Simulation summary

layered hexagonal ZnO alloyed with Cd (25% of the cation sublattice), flat layers imposed, epitaxially strained to the (0001) plane of the wurtzite phase at +2% biaxial strain, single Zn$_{36}$Cd$_{12}$O$_{48}$ SQS; HSE06 on r2SCAN+rVV10 geometries (remark: not checked against measurements); valence-band edge referenced to that of the wurtzite film, with anion-site alignment: 0.11 eV; lowest unoccupied eigenvalue with the wurtzite film's set to zero (anion alignment): 0.32 eV
bare (0001) face of beta-Si$_{3}$N$_{4}$, surface N atom (bonded to 3 Si; 0.4 Å below the adsorbate-free surface's top heavy atom; N-Si 1.73 to 1.93 Å) beside reacted MoF6 (split into F3Mo (on N) and 3 × F (on Si)), adsorbed at a surface density of 0.67 × 10¹⁴ per cm²; r2SCAN on r2SCAN+rVV10 geometries (remark: the surface is metastable, as it has a lower form; other products may be lower); initial-state Bader charge of N (no core hole): -2.21 e; Bader atomic charge q(N) in the core-hole final state, hole charge counted: -1.67 e
α-Al$_{2}$O$_{3}$ [#167], carbon-calcium pair (C$_{\mathrm{Al}}$–Ca$_{\mathrm{Al}}$), charge -3, spin 1/2, about C1 symmetry, nucleus: Al with 3 O at 1.77 to 1.86 Å and 1 C at 2.04 Å, 2.04 Å from the atom with the most spin; PBEsol on HSE06 geometries (remark: the sign means little, as η is near 1); ²⁷Al nuclear quadrupole coupling constant (NQCC): 5.93 MHz
lone Pt adatom on 3% biaxially compressed Cu(110); RPBE (remark: not checked against measurements; the adatom is metastable, as it's lower once it enters or rearranges the surface); lowest-barrier direction's hop activation energy: 0.439 eV; activation energy for adatom hopping in the second easiest direction: 1.692 eV; E$_{exch}$, barrier for swapping with a top-layer atom: 0.158 eV
Sb in place of one Ti atom 4.2 Å below the TiN(100) surface; BEEF-vdW on rescaled rev-vdW-DF2 geometries (remark: the same calculation in rev-vdW-DF2 missed its lab check on pure metals); E$_{form}$(Sb_Ti) with respect to SbH$_{3}$(g) − 3/2 H$_{2}$(g) and solid Ti: 6.53 eV
OH-terminated α-cristobalite SiO$_{2}$(101), 4.9 single SiOH/nm², reaction O-Co(C5H5)* + HCOOH → O-Co(O2CH)* + CpH (co-reactant's ligand exchange; following O-H* + CoCp2 → O-Co(C5H5)* + CpH; the grafted Co is bonded to one O and one OH of the surface), surface cell area 1.63 nm²; ωB97M-V//r2SCAN+rVV10 (remark: not checked against measurements; the reference surface isn't in its lowest form); desorption energy E$_{des}$ (gaseous product): 0.13 eV
amorphous In-Ga-O with In:Ga = 3:1, O atom (bonded to 1 In and 2 Ga; 2.88 Å from the defect) at an O vacancy (charge +2; the missing O was bonded to 2 In and 1 Ga; nearest metals Ga at 2.3 Å, In at 2.5 Å, In at 2.5 Å, Ga at 2.6 Å and In at 2.9 Å); LAK on r2SCAN geometries (remark: such values missed their lab check; a learned potential made the glass; the sign means little, as η is near 1); ¹⁷O C_Q: 3.91 MHz
the reaction SiBr2CH3* → SiBrCH3* + Br* on Si/Ti-terminated C54-TiSi2(131) (axes a < b < c); harmonic transition-state theory on r2SCAN+rVV10//rev-vdW-DF2 (remark: the same calculation in rev-vdW-DF2 missed its lab check on barriers); log₁₀ of the forward rate constant k$_{f}$ (s⁻¹) at 200 °C: 12.2; log₁₀ of the forward rate constant k$_{f}$ (s⁻¹) at 300 °C: 12.3; log₁₀ of the forward rate constant k$_{f}$ (s⁻¹) at 400 °C: 12.3; log10 of the backward rate constant in site⁻¹ s⁻¹ at 300 °C and unit coverages: 8.6
hydroxylated rutile SnO$_{2}$(110) with 4.7 terminal OH and 4.7 bridging OH per nm², reaction O-H* + InEt3 → O-InEt2* + C2H6 (first ligand exchange), surface cell area 1.29 nm²; RPBE//r2SCAN+rVV10 (remark: r2SCAN+rVV10 missed its lab check on barriers; a lower path may exist; charge probably enters the slab's conduction band, so it's sensitive to the k-mesh and method; other bonds change too; sensitive to the slab's thickness); surface reaction barrier from the adsorbed reactant, E$_{act}$: 0.58 eV; max(E$_{j}$ − E$_{i}$) over all states i and later states j of the reaction path, including the desorbed state: 0.92 eV
TiO$_{2}$ in the rutile structure with Ti partially replaced by Sc and V (1 and 1, respectively, in 16 formula units), energetically preferred among the configurations studied, no residual stress, space group No. 8 (Cm), a ≤ b (ideal rutile host axes), monodomain at 0 K with strain held fixed; r2SCAN+rVV10 with PBEsol's Born charges and ε∞ (remark: this method missed its lab check; the cell is polar, so this may be a frozen ferroelectric's response; undoped rutile TiO2 comes out much too soft); average static dielectric constant: 229; ε$_{a}$(0): 217; static permittivity ε$_{b}$: 217; static k value in the c direction: 254
alpha-PdCl$_{2}$(110), reaction Pd(CF3COO)2* → Pd vacancy + Pd(CF3COO)2(g) at a top Pd atom (originally bonded to 4 Cl), surface unit cell of 1.55 nm²; r2SCAN+rVV10 (remark: not checked against measurements); energy change on desorption of the etch product: 3.69 eV
BeO [P63mc], wurtzite structure, in shear on (10-10) along [-12-10], other stresses relaxed; r2SCAN; normal strain ε$_{n}$ across the shear plane at γ = 1.4%: 0.0 %; normal strain ε$_{n}$ across the shear plane at γ = 3.5%: 0.1 %; normal strain ε$_{n}$ across the shear plane at γ = 7%: 0.5 %; normal strain ε$_{n}$ across the shear plane at γ = 10.5%: 1.0 %; normal strain ε$_{n}$ across the shear plane at γ = 14%: 1.7 %; normal strain ε$_{n}$ across the shear plane at γ = 17.5%: 2.5 %
amorphous indium gallium zinc oxide with an atomic ratio of In:Ga:Zn = 2:3:1, O atom (neighbours Ga at 1.96 Å (which has 5 O), In at 2.10 Å (6 O), In at 2.28 Å (6 O), In at 2.37 Å (6 O)), undefected host, quenched structure no. 3, broadening width 1 eV, energies corrected to reproduce the experimental peak in ZnO; r2SCAN with half a core hole (remark: such values missed their lab check; a learned potential made the glass); oxygen K-edge XAS onset (0.25 Mb cross-section threshold): 531.79 eV; O K-edge XAS centroid (528–548 eV): 538.57 eV; photon energy of the 1st of 2 absorption maxima at the oxygen K edge: 533.4 eV; energy of the 2nd of 2 peaks in the O K-edge XANES: 538.4 eV
SiH$_{4}$* → SiH$_{3}$* + H* on Co/Si-terminated CoSi(100) with 3.2 Me-amd per nm², 1.56 nm² cell, Me-amd: N,N'-dimethylacetamidinate; harmonic transition-state theory on RPBE//rev-vdW-DF2 (remark: it may split as it lands; the layer has a lower arrangement that the search missed; the reactant is unbound in this method, so this means little); log₁₀ of the forward rate constant k$_{f}$ (s⁻¹) at 200 °C: 8.8; log₁₀ of the forward rate constant k$_{f}$ (s⁻¹) at 300 °C: 9.6; log₁₀ of the forward rate constant k$_{f}$ (s⁻¹) at 400 °C: 10.2
CH$_{4}$ adsorbed on the clean TiC(100) surface, not dissociated, surface concentration 0.82E14 cm-2; vdW-DF2 (remark: the same calculation in r2SCAN+rVV10 missed its lab check); E$_{slab}$+ads − E$_{slab}$ − E$_{ads}$,free: -0.14 eV
reaction [As(H$_{3}$SiO$_{4}$)(OH)$_{2}$] + H$_{4}$SiO$_{4}$ ⇌ [As(H$_{3}$SiO$_{4}$)$_{2}$(OH)] + H$_{2}$O in aqueous solution, ligand, in any protonation state: silicate; ωB97M-V/SMD//B3LYP-D4 with 12 explicit outer waters plus a DLPNO-CCSD(T) correction found without them (remark: not checked against measurements, and ωB97M-V/SMD's mean absolute error on binding constants is 2.5 log units); decadic logarithm of K$_{eq}$ at 25 °C: -2.4
amorphous In-Zn-O with In:Zn = 2:1, In atom (bonded to 5 O; 2.54 Å from the defect) at an O vacancy (charge 0; the missing O was bonded to 3 In; nearest metals In at 1.9 Å, In at 2.0 Å, In at 2.5 Å, Zn at 3.0 Å and Zn at 3.1 Å); r2SCAN (remark: not checked against measurements; a learned potential made the glass; with the core hole its sign may differ); initial-state In 1s core-level binding energy shift relative to the In average in the defect-free film: 0.31 eV; initial-state indium 1s core-electron binding energy minus that of the same atom without the defect: 0.15 eV
amorphous Al2O3 on β-Ga2O3(-201), O atom (bonded to 3 Al at 1.77 to 1.92 Å; 3.2 Å from the defect's centre; 3.2 Å into the amorphous Al2O3 from the interface) at an O vacancy with added H (charge +1; 0.9 Å into the amorphous Al2O3 from the interface) in a stack; r2SCAN ΔSCF on HSE06 geometries (remark: atoms' shifts narrowly missed their lab check; one small model of the interface; the glass has partly ordered); O 1s core-level shift (CLS) referenced to the same atom in the defect-free cell: 0.64 eV
stibnite Sb2S3 [Pnma], Hf on Sb's site, on the 4c site with 5 S neighbours at a mean 2.70 Å; r2SCAN+rVV10 with HSE06 band edges (remark: this method missed its lab check on levels); ZPL energy for hole capture by the -1 charge state: 1.35 eV; Franck-Condon shift d$_{FC}$ for capture of a hole by a center of charge -1: 0.66 eV; classical nonradiative hole-trapping barrier (defect charge -1 before capture): 0.18 eV
Ag [#225], carbon interstitial, most favorable C site, 6-fold coordinated by Ag, μ_C = μ(diamond); r2SCAN (remark: this method missed its lab check on heats of solution); heat of solution without zero-point correction: 4.12 eV
N in-diffusion saddle point for the Si termination of ZrSi$_{2}$(021), axes c < a < b, the most weakly bound atom of an adsorbed layer of 9.8 N atoms/nm² (6 per cell), with the others left on the surface, between its most stable site on the surface and that up to 2.58 Å deep; rev-vdW-DF2 (remark: the layer reconstructs the surface, and other reconstructions may be lower); N height above the topmost atoms of the clean surface: -0.74 Å; distance from the nitrogen atom to its nearest silicon neighbor: 1.73 Å; distance from the nitrogen atom to its nearest zirconium neighbor: 2.18 Å; distance from N to its nearest N neighbor in the adlayer: 2.81 Å; AIM atomic charge q_N: -1.98 e
amorphous In-Zn-O with In:Zn = 1:1, O atom (bonded to 3 In and 1 Zn; 3.03 Å from the defect) at an O vacancy holding one H (charge -1; as H on metal; the missing O was bonded to 1 In and 2 Zn; nearest metals Zn at 1.7 Å, In at 1.9 Å, Zn at 2.0 Å, Zn at 3.1 Å and Zn at 3.4 Å); r2SCAN (remark: such values missed their lab check; a learned potential made the glass; it may ionize in a larger cell; metals trap two of the electrons, and in HSE06 such forms are almost never as stable as charge +1); ¹⁷O C_Q: -2.36 MHz; asymmetry parameter η of the electric field gradient tensor: 0.38
adsorbed HCOOH → adsorbed COOH + adsorbed H on Ru(0001) bearing 1.3 adsorbed chd per nm², 1.59 nm² cell, chd: 1,3-cyclohexadiene; RPBE//rev-vdW-DF2 (remark: the search may have missed a lower arrangement of the layer); activation energy from the adsorbed reactant: 0.43 eV; E$_{a}$,rev (from separately adsorbed products): 1.00 eV
amorphous Ga$_{2}$O$_{3}$ (a-Ga$_{2}$O$_{3}$), O atom (bonded to 3 Ga; 3.96 Å from the defect) at an O vacancy holding one H (charge +1; as H on metal; the missing O was bonded to 3 Ga; nearest metals Ga at 1.9 Å, Ga at 1.9 Å, Ga at 2.2 Å, Ga at 3.2 Å and Ga at 3.4 Å); LAK on r2SCAN geometries (remark: such values missed their lab check; a learned potential made the glass); ¹⁷O C_Q: 5.19 MHz